r2SCAN+D3(BJ) run on CH3N3O2S [P-1], +3% uniaxial strain along [001] (remark: doubtful) finished: directional harmonic mean hole mass ⟨1/mh*⟩⁻¹ = 5.157 m₀
DFT-r2SCAN run on monoclinic C₅FeS₅ [C2/c], at p = 2 GPa finished: directional harmonic mean hole mass ⟨1/mh*⟩⁻¹ = 1.597 m₀
DFT-PBEsol run on tetragonal ordered CaHf₀.₅Ti₀.₅O₃ [P4/mcc] (remark: doubtful) finished: directional harmonic mean hole mass ⟨1/mh*⟩⁻¹ = 0.724 m₀
r2SCAN+D3(BJ) run on rhombohedral H₆SeSBr₂ [R3m], +0.5% equibiaxial strain in (0001) (remark: doubtful: it relaxed to a cell whose proportions differ from the given one's by over 8%) finished: directional harmonic mean hole mass ⟨1/mh*⟩⁻¹ = 0.835 m₀, strain energy per atom = 0.067 meV per atom, mean in-plane normal stress in the tension-positive convention = 0.175 GPa
r2SCAN+D3(BJ) run on AgH4C2N3Te2 [P21/c] finished: directional harmonic mean hole mass ⟨1/mh*⟩⁻¹ = 1.208 m₀, arithmetic mean of the Voigt and Reuss shear moduli = 7.24 GPa, VRH Young's modulus = 18.85 GPa, Poisson's ratio from the Hill-averaged bulk and shear moduli = 0.301
r2SCAN+D3(BJ) run on triclinic C₁₀H₇F₂N₃O [P1̄], at p = 1.5 GPa (remark: doubtful) finished: directional harmonic mean hole mass ⟨1/mh*⟩⁻¹ = 1.928 m₀
TPSS run on rhombohedral ordered In₀.₄Al₀.₆P [R3m], +2% equibiaxial strain in (0001) finished: directional harmonic mean hole mass ⟨1/mh*⟩⁻¹ = 0.315 m₀
DFT-PBEsol run on Sr2LuNbO6 [C2/m] finished: directional harmonic mean hole mass ⟨1/mh*⟩⁻¹ = 0.851 m₀, arithmetic mean of the Voigt and Reuss shear moduli = 72.53 GPa, VRH Young's modulus = 187.8 GPa, Poisson's ratio from the Hill-averaged bulk and shear moduli = 0.294, longitudinal wave velocity of the polycrystalline aggregate = 6.160 km/s
v2-sregTM run on tetragonal Pb₂ZnF₆ (lead zinc fluoride) [I4/mmm] finished: directional harmonic mean hole mass ⟨1/mh*⟩⁻¹ = 1.181 m₀
mBJ run on zinc-blende BeTe, (111) biaxial strain, ε∥ = +1.6%, ε⊥ = 0 finished: directional harmonic mean hole mass ⟨1/mh*⟩⁻¹ = 0.344 m₀
DFT-r2SCAN run on zircon-type LuVO₄ [I4₁/amd], -3% equibiaxial strain in (001) (remark: doubtful) finished: directional harmonic mean hole mass ⟨1/mh*⟩⁻¹ = 6.520 m₀
DFT-PBEsol run on tetragonal MgBeZn₂Se₄ (magnesium beryllium zinc selenide) [I4̄2m] finished: directional harmonic mean hole mass ⟨1/mh*⟩⁻¹ = 0.326 m₀, arithmetic mean of the Voigt and Reuss shear moduli = 27.79 GPa, VRH Young's modulus = 72.73 GPa, C11 = 90.78 GPa, C12 = 51.88 GPa
r2SCAN+D3(BJ) run on monoclinic SiSSe [P2₁/c], -1% [001] uniaxial strain (remark: doubtful) finished: directional harmonic mean hole mass ⟨1/mh*⟩⁻¹ = 1.639 m₀
DFT-r2SCAN run on tetragonal CsTlSe (cesium thallium selenide) [P4/nmm] (remark: doubtful) finished: directional harmonic mean hole mass ⟨1/mh*⟩⁻¹ = 1.450 m₀
rev-vdW-DF2 run on trigonal Ca₂Al₂Te₅ (calcium aluminum telluride) [P3̄m1] finished: directional harmonic mean hole mass ⟨1/mh*⟩⁻¹ = 0.431 m₀
WC run on ZrSn2S6 [P-31m] finished: directional harmonic mean hole mass ⟨1/mh*⟩⁻¹ = 0.720 m₀